DFT results

amorphous InGaZnO4, O atom (bonded to 2 In, 1 Ga and 1 Zn; 3.75 Å from the defect) at an O vacancy (charge +2; the missing O was bonded to 3 In and 1 Ga; nearest metals Ga at 2.2 Å, In at 2.2 Å, In at 2.3 Å, In at 2.6 Å and Ga at 3.4 Å) / HSE06 on r2SCAN geometries (remark: such values missed their lab check; a learned potential made the glass) / ¹⁷O quadrupole coupling constant (C_Q): 3.74 MHz